Simulation summary

interstitially dissolved C at the 61.9° Σ17 asymmetric boundary between (1 -5 5) and (-7 -1 1) grain faces in bcc Mo (site at rank 7 of 64 in descending stability according to a machine-learned interatomic potential, solute atoms per area 0.71 nm⁻²) was studied in PBEsol + Landauer transport (remark: the same calculation in r2SCAN missed its lab check on pure metals' clean boundaries), where its solute-induced increase in specific grain boundary resistance equals -0.014 fΩ m², its areal resistance equals 0.885 fΩ m², its average electron reflection coefficient, incident from the (1 -5 5) grain equals 51.2 %, its average electron reflection coefficient, incident from the (-7 -1 1) grain equals 53.6 % and its Landauer–Büttiker conductance per unit area equals 0.5922 ×10¹⁵ S/m².
Within r2SCAN-D4//PBE0-D3(BJ), the gas-phase reaction S(OEt)2 → SH(OEt) + MeCHO (remark: not checked against measurements) is found to have a ΔH(298 K) of reaction of 21.1 kJ/mol.
The etch step (*N)3Si(NH2) + HF(g) → (*N)2SiF(NH2) + *NH (HF breaking the Si-N back bond) on a-Si3N4 surface model with 4.3 NH2 sites and 4.3 NH sites per nm² (Si site with initial Si-N bond lengths of 1.72, 1.75, 1.77 and 1.77 Å, cleavage of the 1.77 Å bond, 1.16 nm² surface cell) was studied in r2SCAN+rVV10 (remark: its edge-sharing tetrahedra may be unusually reactive; one patch of a glass that a learned potential made; one site of one small amorphous model; the surface is metastable, as it has a lower form), where its bond length d_Si–F in the product for the bond formed in the reaction equals 1.60 Å and its bond length d_N–H in the product for the bond formed in the reaction equals 1.02 Å.
Within r2SCAN+rVV10//rev-vdW-DF2, an adlayer of EtCp on Ni-terminated δ-Ni2Si(100) (axes b < a < c) (A = 1.57 nm²) (remark: not checked against measurements) is found to have a mean energy of formation per adsorbate from CH4(g) and H2(g) at 0.6 per nm² of 6.09 eV, a mean energy of formation per adsorbate from CH4(g) and H2(g) at 1.3 per nm² of 6.12 eV, a mean energy of formation per adsorbate from CH4(g) and H2(g) at 1.9 per nm² of 6.17 eV, a mean energy of formation per adsorbate from CH4(g) and H2(g) at 2.5 per nm² of 6.44 eV and a mean energy of formation per adsorbate from CH4(g) and H2(g) at 3.8 per nm² of 7.23 eV.
Within r2SCAN+rVV10, NiCp2 adsorbed on Si(100)-(2×1), with one OH and one H on each dimer, and every OH on the same side of the row (non-dissociative adsorption, θ = 0.85 nm⁻²) (remark: at best metastable, as a reacted form is lower in r2SCAN+rVV10) is found to have an adsorption-induced deformation energy of the surface of 0.05 eV, a ΔE_def of the adsorbate of 0.01 eV, an interaction energy of the deformed adsorbate and surface of -0.66 eV and an E_c^nl contribution to E_ads of -0.40 eV.
A Ga atom (bonded to 4 O at 1.80 to 1.88 Å) in non-crystalline Ga2O3 (pristine, quenched model 3) was studied in HSE06 on r2SCAN geometries (remark: such values missed their lab check; a learned potential made the glass), where its quadrupole interaction constant C_Q of the ⁷¹Ga nucleus equals -19.7 MHz.
Within B2GP-PLYP-D3(BJ)//ωB97X-D3(BJ), the reaction ZrCl4(AsH3)(g) + e⁻ → ZrCl3(AsH3)(g) + Cl⁻(g) (remark: not checked against measurements) is found to have a 0 K thermochemical threshold energy of 1.30 eV.
The reaction [C4H9S]* + Hf(NMe2)4 → NMe2* + [C4H9S]Hf(NMe2)3 (Hf(NMe2)4 = tetrakis(dimethylamido)hafnium) at a full inhibitor layer of butanethiol (bound by BuSH → C4H9S* + ½ H2; 5.6 per nm²) on clean (100) surface of TiN (supercell area of 1.78 nm²) was studied in optB88-vdW//r2SCAN+rVV10 (remark: not checked against measurements; from a constrained structure, not a true saddle; its electronic state is in doubt; the reference layer relaxed to a lower form), where its activation barrier from the adsorbed state equals 7.11 eV.
Within ωB97X-D3(BJ), the transition state of the gas-phase ligand exchange Rh(hfac)(CO)2 + AlH3 → RhH(CO)2 + AlH2(hfac) (singlet path, step 2 of 2; hfac: hexafluoroacetylacetonate) is found to have an Al–O distance (bond formed in the reaction) of 1.87 Å and an Al-O Mayer bond order (bond formed by the reaction) of 0.78.
Within ωB97M-V//ωB97X-D3(BJ), the gas-phase dissociative ionization e⁻ + NiCl2(thf) → NiCl(thf)⁺ + Cl + 2 e⁻ (thf: tetrahydrofuran) (remark: not checked against measurements) is found to have a 0 K thermochemical threshold energy of 10.80 eV.
the aqueous cleavage of the Hf-O bond of Hf(OH)3-OHf(OH)3 (a cluster model of HfO2) by oxalic acid (3 additional explicit water molecules, 1 M etchant, pathway in which the metal first binds the incoming group) was studied in ωB97M-V/SMD//B3LYP-D4 (remark: this method missed its lab check; includes the metal's uptake of water; the metal may hold too few waters; forms with a further bridge, which can be much lower, were left out), where its electronic energy change on forming the reactant complex from the isolated reactants equals -191.7 kJ/mol, its E_el(TS1, Hf-O formation) − E_el(separated reactants) equals -179.1 kJ/mol, its electronic energy ΔE of intermediate 1 (bond unbroken, new ligand other than H₂O on the metal centre) with respect to the free reactants equals -221.3 kJ/mol, its relative electronic energy of TS2 (Hf–O bond forming, separated reactants = 0) equals -186.9 kJ/mol, its IM2 electronic energy vs. isolated reactants (non-water ligand added to metal, target bond unbroken) equals -247.4 kJ/mol and its electronic energy of the product complex relative to the isolated reactants equals -212.4 kJ/mol.
Within ωB97M-V//ωB97X-D3(BJ), the gas-phase dissociative electron attachment e⁻ + SiH2(SMe2) → SiH(SMe2)⁻ + H (remark: not checked against measurements) is found to have a 0 K thermochemical threshold energy of 2.85 eV.
Within scalar-relativistic r2SCAN, the nickel–copper neutral-atom pair in isolation (lowest state found, V(r)/(Z_1Z_2e²/4πε_0r)) (remark: not checked against measurements) is found to have a screening function χ at an internuclear separation of 2 Å of -0.000314.
Within HSE06, an O vacancy near the interface of amorphous HfO2 on amorphous InGaZn4O7 (0.2 Å into the amorphous HfO2 from interface 1, at a site bonded to 2 Hf + 1 Zn) (remark: one site in one model) is found to have a total spin moment in charge state 0 of 0.00 Bohr magnetons and a smallest Hf-Zn spacing across the vacancy for defect charge 0 of 2.87 Å.
Within r2SCAN+rVV10, V_O near the Si4O5N2/Si(001) interface (4.7 Å into the amorphous Si4O5N2 from interface 1, total charge 0, reaction: among the atoms of Si-Si + a free H atom, a step that forms Si-H) (remark: one path at one site in one model; not checked against measurements) is found to have an energy of the final state relative to the neutral site alone and a free H atom of -3.16 eV.
gaseous Co(SiH3)⁺ (quartet, cation of: (silyl)cobalt) was studied in r2SCAN-D4//ωB97X-D3(BJ) (remark: the doublet is spin-contaminated, so the true gap may differ much), where its electronic energy of the doublet relative to the quartet equals 0.15 eV.
A surface O atom (bonded to 3 In; 0.8 Å below the surface's top heavy atom; one of 9 alike) of surface-hydroxylated bixbyite-structured In2O3(111) bearing 3.4 bridge-bonded OH per nm² was studied in r2SCAN+rVV10, where its shortest O-In bond distance equals 2.13 Å and its max. O-In bond distance equals 2.21 Å.
Within RPBE on PBEsol geometries, F interstitial at the 60° 1/2⟨110⟩ dislocation in Ir (Fm-3m) (b = 1/2⟨110⟩, line direction ⟨110⟩, slip plane (111), defect spacing of 8.1 Å along the line) (remark: the same calculation in r2SCAN missed its lab check in other metals) is found to have a defect–dislocation interaction energy, with attraction counted as positive of 3.54 eV.
Within r²SCAN, an O atom (neighbours Ga at 1.85 Å (which has 4 O), Ga at 1.91 Å (5 O), In at 2.27 Å (6 O)) in amorphous In-Ga-Zn-O (In:Ga:Zn = 2:2:1) (pristine, quenched model 5) (remark: not checked against measurements; a learned potential made the glass) is found to have an initial-state O 1s binding energy relative to the average for oxygen in the defect-free film of 0.28 eV.
Within transition-state theory on r2SCAN+rVV10 (no better than guessing on published processes), the initial uptake of HfI4 after the inhibitor trimethoxy(propyl)silane (100 Pa; a layer with a one-molecule gap in each cell wherever it stays) on clean (110) surface of tungsten in comparison with amorphous SiO2 bearing 4.1 OH per square nanometer (at 10 Pa precursor) (remark: this method missed its lab check on sticking probabilities; first steps on ideal surfaces, not a film's selectivity; one patch of a glass that a learned potential made; the reference surface relaxed to a lower form; the slab has a lower form; this approach missed its lab check on selectivity) is found to have a log10 of the W(110)/SiO2 uptake rate ratio at 150 °C of 0.0.
Within r2SCAN+rVV10, GaN with 8.33% cation-site La doping in the layered-hexagonal (h-BN-type) phase, layers held planar (zero external stress, random alloy modelled by one Ga44La4N48 SQS) is found to have an average effective coordination number of Ga of 3.6, an average bond length of Ga of 1.950 Å, an average effective coordination number of La of 4.4, an average bond length of La of 2.335 Å, an average effective coordination number of N of 3.3 and an average bond length of N of 1.952 Å.
Within rev-vdW-DF2, CH3C(CH)CH3 adsorbed on the Rh(111) surface is found to have a net QTAIM charge on the adsorbate of -0.19 e, a Δφ on adsorption at 1.01 nm² per adsorbate of -0.76 eV and a highest-frequency harmonic mode of the adsorbate of 2996 cm-1.
Within HSE06, As_Ta in anosovite-type Ta3N5 (occupying 8f with 6 N neighbours at an average 2.09 Å) (remark: this charge state isn't settled) is found to have a shortest As–N bond length, q = +4 of 1.73 Å, an off-center distance of the As dopant, charge state +4 of 0.73 Å, a shortest As–N bond length, q = +3 of 1.80 Å, an off-center distance of the As dopant, charge state +3 of 0.55 Å, a shortest As–N bond length, q = 0 of 1.80 Å and an off-center distance of the As dopant, charge state 0 of 0.18 Å.
a Si dangling bond bonded to three C atoms near the interface between nitrided SiO2 and the polar faces of 4H-SiC (0.7 Å into the 4H-SiC from interface 1, the Si face, (0001), of 4H-SiC against nitrided SiO2, total charge 0, reaction: Si• + H2O → Si-OH + H) was studied in r2SCAN + transition-state theory with a kT/h prefactor (remark: one path at one site in one model; the bonds that change differ from those named; not checked against measurements), where its log10 k_f (k_f in s⁻¹, ZPE-corrected) at 125 °C equals 5.6, its log10 k_f (k_f in s⁻¹, ZPE-corrected) at 400 °C equals 8.8, its log10(k_reverse [s⁻¹]) at 125 °C, incl. ZPE equals 2.4 and its log10(k_reverse [s⁻¹]) at 400 °C, incl. ZPE equals 6.9.
A neutral C vacancy in TaC (Fm-3m) (removed C referred to the pure element) was studied in r²SCAN (remark: not checked against measurements), where its formation enthalpy equals 0.55 eV.
substitutional As on one Al site 5.3 Å below the Al-terminated Al3Ta(110) surface was studied in BEEF-vdW on rescaled rev-vdW-DF2 geometries (remark: the same calculation in rev-vdW-DF2 missed its lab check on pure metals), where its substitutional incorporation energy (As source: gaseous AsH3 minus 3/2 H2, Al sink: crystalline Al) equals 0.32 eV.
interstitial O at the coincidence interface of Si-terminated CoSi2(111) with Ti(0001) (one solute atom per 0.86 nm², matched at 7:12 surface cells, rotated by 10.9°, Ti strained by -2.2% and -2.2%) was studied in r²SCAN (remark: this method missed its lab check; an idealized interface, with no sites tried inside the Ti; the partner has distorted; the fracture surfaces are metastable; the host has moments that may be an artifact; the interface was relaxed in a higher electronic state; the conductor would break within itself first), where its free-surface minus interface segregation energy per solute atom (Rice-Wang, negative = embrittling), with the solute on the Ti fracture surface equals -0.10 eV and its change in ideal work of separation per area, solute remaining on the Ti surface equals -0.02 J m-2.
One NH3 molecule in Si40C44H60 model of a-SiC:H at 42 at% H (at one cell's bottleneck, in a ring of 9 Si and 9 C atoms, centred 1.63 Å from the nearest atom of the undisturbed glass, closest contact H to H 1.81 Å, at the transition state) was studied in r2SCAN+rVV10 (remark: the glass is a bond-switching model), where its ω_harm of the guest (highest mode, fixed host) equals 3560 cm-1, its 2nd highest harmonic frequency from the guest-only partial Hessian equals 3500 cm-1, its harmonic vibrational frequency of the guest's 3rd highest mode with the glass atoms frozen equals 3400 cm-1, its ω_harm of the guest (4th highest mode, fixed host) equals 1640 cm-1, its ω_harm of the guest (5th highest mode, fixed host) equals 1610 cm-1 and its ω_harm of the guest (6th highest mode, fixed host) equals 1290 cm-1.
Within r2SCAN+SOC, β-NbPt3 (r2SCAN-optimized geometry with lattice parameters a < b < c) is found to have a mean Fermi velocity v_F of 3.38 ×10⁵ m/s.
Within transition-state theory on r2SCAN+rVV10, the reaction O-[C3H9Si]* + MoO2Cl2 → O-MoOCl2(O[C3H9Si])* at a full inhibitor layer of (dimethylamino)trimethylsilane (bound by SiMe3(NMe2) + H* → SiC3H9* + C2H7N; 2.5 per nm²) on α-cristobalite SiO2(101) surface with a single-silanol density of 4.9 nm⁻² (supercell area 1.63 nm², p_gas = 10 Pa) (remark: not checked against measurements; with estimated vibrations) is found to have a lg(A/s⁻¹) for the forward reaction of the adsorbed reactant, T = 400 °C of 10.6 and a log k (base 10, k in s⁻¹) for the surface reaction from the adsorbed state at 400 °C of -2.8.
gaseous RuFCl3⁺ (doublet, cation of: trichlorofluororuthenium) was studied in ωB97X-D3(BJ), where its Ru–F separation equals 1.766 Å, its shortest centre–ligand Ru–Cl bond distance equals 2.105 Å, its longest Ru–Cl distance from the central atom to a ligand equals 2.117 Å, its smallest Cl–Ru–Cl valence angle equals 101 deg, its maximum bond angle θ(Cl-Ru-Cl) equals 105 deg and its smallest Cl–Ru–F bond angle equals 110 deg.
Within r2SCAN+rVV10, polar Pca2₁ orthorhombic HfO2 (film orientation (011), biaxial strain ε = +3%) is found to have a cell volume normalised by the number of cation sites of 34.37 Å³, a mean polar shift of the anions from ideal fluorite positions of 0.249 Å and an average in-plane stress (positive = tensile, negative = compressive) of 9.9 GPa.